DFT results

1. tetragonal (P42/nmc) ZrO2:Ba with Ba at a cation-site fraction of 3.12% and compensating V_O at an O-site fraction of 1.56%, εxx = εyy = -3% referred to the polar phase's (111) plane, this phase's own lowest-energy orientation, one SQS realization, Zr31BaO63: r²SCAN (remark: the same calculation in r2SCAN+rVV10 missed its lab check; the tetragonal cell is distorted, and is tetragonal only on average) one third of the trace of the static dielectric tensor at fixed strain 36.4, clamped static out-of-plane κ for a fourfold axis about 55° to the film normal 47.3, lowest principal static κ at fixed strain 18.3, intermediate principal static dielectric constant at constant strain 32.9, maximum principal value of the clamped static dielectric tensor (constant strain) 58.2
2. [Ta(C4H5NO4)(OH)3] in water, distorted octahedral, singlet, ligand bound by 1 amine N and 2 carboxyl O; ligand, in any protonation state: iminodiacetate: B3LYP-D4/C-PCM with no outer waters length of the O–H bond to the most positive H atom 0.968 Å, zero-point energy 365.8 kJ mol⁻¹, number of atoms directly bonded to the tantalum atom 6
3. amorphous Ga-Zn mixed oxide with a molar Ga-to-Zn ratio of 5:1, Zn atom (neighbours O at 1.88, 1.89 and 2.03 Å; nearest metal Ga at 3.02 Å; 3.93 Å from the defect) at an O vacancy (charge +1; the missing O was bonded to 3 Ga; nearest metals Ga at 1.6 Å, Ga at 1.7 Å, Ga at 2.6 Å, Ga at 3.3 Å and Ga at 3.4 Å): LAK on r2SCAN geometries (remark: a learned potential made the glass; the structure isn't a minimum in HSE06; this form is never the stable one in HSE06) s-orbital spin population in the atom's PAW sphere -0.001 electrons, on-site p spin magnetisation within the PAW radius -0.001 electrons, d-orbital spin population in the atom's PAW sphere 0.004 electrons
4. interstitial Cu in amorphous ZrO2, charge state q = +1, arithmetic mean over cells: RPA on r2SCAN's orbitals (remark: not checked against measurements; a learned potential made the glass; from 1 of 3 cells) correction to the r2SCAN migration barrier, 10 Å from the minimum-energy site 0.08 eV
5. reaction H2* → 2 H* on Si-terminated CoSi2(111) precovered with 13.5 Si per nm², surface cell area 1.12 nm²: optB88-vdW//rev-vdW-DF2 (remark: the same calculation in rev-vdW-DF2 missed its lab check on clean surfaces' barriers; the saddle has no imaginary mode on a rigid slab; the clean surface was searched harder than the layer; the clean surface's value is doubtful) TS energy shift, covered minus clean surface, gas-referenced 0.13 eV
6. Ni_5 on the α-cristobalite SiO2(101) surface, surface F concentration 4.9 nm⁻², most favorable adsorption geometry found, cluster unreacted with the surface: GGA-PBEsol (remark: the same calculation in r2SCAN+rVV10 missed its lab check; a lower flat form between the capping groups may have been missed; rests on an intact structure that is metastable against reacting with the surface; the program warned about an electronic state; a cluster changed between flat and heaped in this method) energy cost of dividing into two surface-bound clusters with 3 and 2 atoms 3.51 eV
7. surface reaction MoF6(ads) + H(ads) → MoF5(ads) + HF(ads) on Mo(321): harmonic transition-state theory on RPBE//rev-vdW-DF2 (remark: only an estimate, as no saddle converged; a reactant or product has no intact minimum) log10 of the reverse rate constant in s⁻¹ at 300 °C, per site at unit coverages 2.4
8. unsupported (101) nanosheet comprising 8 cationic layers of orthorhombic Pca21-Hf0.5Zr0.5O2, polar axis c, Hf and Zr in alternate planes, at +3% biaxial strain, with 1 × (OH⁻ added on the positive face and H⁺ added on the negative face) per 39 Å² cell: HSE06 on r2SCAN+rVV10 geometries (remark: not checked against measurements; sensitive to the arrangement of H) vacuum level of the positively polarized surface relative to the negatively polarized surface 1.88 eV, ΔIP vs. bare film (bulk VBM reference, mean of both surfaces) 0.28 eV
9. an O vacancy in amorphous InGaZnO4 of low density (5.53 g/cm³), 168-atom sample no. 5: HSE06 (relaxed in HSE06) + transition-state theory with r2SCAN prefactors (remark: a learned potential made the glass; not checked against measurements; corrected for the glass's own relaxation) common logarithm of the defect's diffusion coefficient in cm² s⁻¹, charge state +2, 100 °C -21.0, common logarithm of the defect's diffusion coefficient in cm² s⁻¹, charge state +2, 200 °C -16.9, common logarithm of the defect's diffusion coefficient in cm² s⁻¹, charge state +2, 300 °C -14.3, common logarithm of the defect's diffusion coefficient in cm² s⁻¹, charge state +2, 400 °C -12.4
10. the gas-phase reaction SnMe3(vinyl) → SnMe3 + vinyl: a collision-limit estimate on ωB97M(2)//PBE0-D3(BJ) (remark: not checked against measurements) log10 of the upper-bound first-order rate constant (s⁻¹) in the high-pressure limit at 200 °C -17.6, log10 of the upper-bound first-order rate constant (s⁻¹) in the high-pressure limit at 300 °C -11.2, log10 of the upper-bound first-order rate constant (s⁻¹) in the high-pressure limit at 400 °C -6.8
11. gas-phase ion-pair production with cation rearrangement (e⁻ + ZrCl3(NSi2H6) → ZrCl2(NSi2H6)⁺ + Cl⁻ + e⁻): r2SCAN-D4//ωB97X-D3(BJ) (remark: not checked against measurements) minimum energy thermochemically required for the reaction at 0 K 7.86 eV
12. N on O's site in amorphous In-Ga-Zn oxide (In:Ga:Zn = 1:3:2), at an O site originally bonded to Ga at 1.84 Å, Ga at 1.85 Å, Zn at 1.99 Å: HSE06 (relaxed in HSE06) (remark: a learned potential made the glass; not checked against measurements, and a related check on crystals missed; the RPA puts such levels lower in energy; one site in one model) (+1/-1) defect level below the bottom of the conduction band 1.09 eV
13. Pd5Al3 in #55, r2SCAN-relaxed structure, c < a < b: HSE specific Sharvin conductance, (111) plane 0.434 ×10¹⁵ S/m²
14. H interstitial in amorphous In-Zn-O (In:Zn = 2:1), realization no. 3 of the 168-atom cell: r²SCAN (remark: a learned potential made the glass; not checked against measurements) average energy across every O site relative to the most stable form found, +1 charge state 1.08 eV, energy standard deviation across all O sites, charge +1 0.38 eV
15. the reaction Al(CH3)3F* → Al(CH3)3* + F* on Al/Rh-terminated RhAl(110): harmonic transition-state theory on r2SCAN+rVV10//rev-vdW-DF2 (remark: the same calculation in rev-vdW-DF2 missed its lab check on barriers; only an estimate, as no saddle converged) log₁₀ of the forward rate constant kf (s⁻¹) at 200 °C 11.0, log₁₀ of the forward rate constant kf (s⁻¹) at 300 °C 11.1, log₁₀ of the forward rate constant kf (s⁻¹) at 400 °C 11.1, log10 of the reverse rate constant in s⁻¹ at 300 °C, per site at unit coverages 12.4
16. α-alumina in #167, C_Al–C_O pair, charge +3, C1 symmetry, local vibrational mode: the highest of 4, shared by the defect's C and C: RPBE at r2SCAN's lattice (remark: its lab check passed, but had no case like this; the structure may be metastable in r2SCAN) harmonic vibrational frequency 1293 cm⁻¹
17. beta-silicon nitride, P_Si–O_i pair, charge 0, spin 1/2, about Cs symmetry, nucleus: Si with 4 N at 1.73 to 1.74 Å, 3.35 Å from the atom with the most spin, mean of 2 alike: DD-PBE0 on HSE06 geometries integrated spin magnetization in the atom's Voronoi volume 0.000 electrons
18. the gas-phase dissociative electron attachment e⁻ + HfCl4(py) → HfCl3(py)⁻ (rearranged) + Cl, py: pyridine: PBE0-D3(BJ)//ωB97X-D3(BJ) (remark: not checked against measurements) minimum energy thermochemically required for the reaction at 0 K 2.58 eV
19. clean TiN(100) surface, reaction [C5HF6O2]* + MoCl5 → Cl* + [C5HF6O2]MoCl4* at a full inhibitor layer of hexafluoroacetylacetone (enol) (bound by Hhfac → C5HO2F6* + ½ H2; 2.8 per nm²), lateral cell area 1.78 nm², under 10 Pa of gas: transition-state theory on rev-vdW-DF2//r2SCAN+rVV10 (remark: not checked against measurements; from a constrained structure, not a true saddle; the adsorbed precursor is ionized, so this holds only at about one per cell; the final products' energy is unknown; with estimated vibrations) base-10 logarithm of the per-site net rate in s⁻¹ at 250 °C, assuming no competing reactions -33.2, base-10 logarithm of the per-site net rate in s⁻¹ at 400 °C, assuming no competing reactions -26.3, base-10 logarithm of the per-site net rate in s⁻¹ at 550 °C, assuming no competing reactions -21.9
20. gaseous IrOBr4, name: tetrabromooxoiridium: r2SCAN-D4//ωB97X-D3(BJ) (remark: not checked against measurements; lacks the spin-orbit correction) vertical ionization energy 9.37 eV
21. amorphous In-Zn oxide (In:Zn = 1:3), Zn atom (bonded to 4 O; 3.62 Å from the defect) at an O vacancy (charge 0; the missing O was bonded to 2 In and 2 Zn; nearest metals In at 1.4 Å, Zn at 2.1 Å, In at 2.7 Å, Zn at 3.2 Å and Zn at 3.3 Å): LAK on r2SCAN geometries (remark: such values missed their lab check; a learned potential made the glass; includes a lasting rearrangement of the glass) zinc-67 quadrupolar coupling C_Q 17.1 MHz
22. dissociative ionization of gaseous Hf(NH2) by electron impact yielding Hf⁺ + NH2 + 2 e⁻: CCSD(T)//ωB97X-D3(BJ) (remark: not checked against measurements; an atom's spin-orbit lowering may be too small) minimum energy thermochemically required for the reaction at 0 K 10.88 eV
23. one S atom on free-standing graphene with a single C vacancy: HSE06-D3(BJ) on r2SCAN+rVV10 geometries (remark: barely checked against measurements) BE at the most stable site (vs. gas-phase atom, positive if bound) 7.49 eV
24. NiO (nickel oxide) in #166: rev-vdW-DF2 (remark: not checked against measurements; open d shells are described poorly without a U) ΔHf(298 K) from Ni(s) and O2(g, 1 bar), harmonic approximation -0.747 eV atom⁻¹
25. WSi2 (tungsten disilicide) in #139, nitrogen displaced off-center from the silicon lattice site: r2SCAN + defect scattering theory (remark: not checked against measurements; only the initial slope, as a whole at.% may add far less; may not be converged with the cell's size) direction-averaged residual resistivity per atomic percent in the dilute limit 20.1 μΩ cm per at.%, specific residual resistivity along the a axis (dilute limit) 22.2 μΩ cm per at.%, residual resistivity increase per at.% of defects along [001], dilute limit 15.7 μΩ cm per at.%
26. TS3 for Si–N cleavage in Si(NH2)3-NH2 (Si3N4 cluster model) by H3PO4 in water, 3 further explicit waters, etchant at 1 mol/L, associative path; at this point: Si-O forms: B3LYP-D4/C-PCM Si–N_LG distance (LG: leaving group) 1.920 Å, magnitude of the imaginary vibrational frequency 181 cm⁻¹, forming Si–O bond distance 2.395 Å, ∠(forming bond, bond to LG) 81 °
27. wurtzite Al0.67Sc0.33N with Ga on 16.7% of the cation sites, stress-free, one quasi-random Al24Sc16Ga8N48 cell, lowest unconstrained path found for polarization reversal in 48 formula units: r2SCAN+rVV10 volume per cation site (TS) 23.62 Å³, c/a ratio at the saddle point 1.530, theoretical energy band gap (at the transition state) 3.28 eV
28. a free-standing (001) film of 2 cation layers cut from monoclinic (P21/c) ZrO2, with 2 H2O taken up on each face per 27 Å² cell: HSE06 on r2SCAN+rVV10 geometries (remark: not checked against measurements) excess energy over the bulk monoclinic (P21/c) polymorph and free H2O molecules at 0 K 19.9 meV per cation
29. a-InGaZnO (In:Ga:Zn = 1:1:4), O atom (bonded to 1 In, 1 Ga and 1 Zn; to 1 In, 1 Ga and 2 Zn without the defect; 1.62 Å from the defect) at interstitial H (charge +1; as a hydroxyl; nearest metals Zn at 2.3 Å, Ga at 2.4 Å, Ga at 2.7 Å, Zn at 2.8 Å and Zn at 3.2 Å): r²SCAN (remark: such values missed their lab check; a learned potential made the glass; includes a lasting rearrangement of the glass) ¹⁷O QCC (C_Q) -2.71 MHz, asymmetry parameter of the nuclear quadrupole interaction 0.51
30. Si(100)-(2×1), with one H on each dimer atom, Cl atom (bonded to Ta; Cl-Ta 2.25 Å) of intact adsorbed TaCl5, coverage 0.85 per nm²: HSE06 ΔSCF on r2SCAN+rVV10 geometries (remark: its lab check passed, but had no case like this) Cl 2p3/2 core ionization energy (relative to the vacuum level of the surface with no adsorbate, calibrated using one experimental peak) 204.62 eV
31. bilayer of a-Al2O3 on top of a-Si3N4, O atom (bonded to 3 Al at 1.77 to 1.89 Å; 4.1 Å into the amorphous Al2O3 from the interface) in a stack: PBEsol ΔSCF on HSE06 geometries (remark: atoms' shifts narrowly missed their lab check; one small model of the interface) O 1s CLS vs. mean BE inside a-Al2O3 0.07 eV, O 1s BE shift due to initial-state effects, relative to the average BE inside the a-Al2O3 layer 0.04 eV, O 1s final-state shift vs. the mean BE inside the a-Al2O3 layer 0.03 eV
32. monoclinic hafnium oxide in #14, Sn_Hf–N_i pair, charge -1, on the O site with 3 Hf at 2.04 to 2.14 Å, atom: N with 1 O at 1.45 Å, 1 Sn at 2.06 Å and 2 Hf at 2.12 to 2.22 Å, part of the defect: r²SCAN ground-state Bader charge of N -0.89 e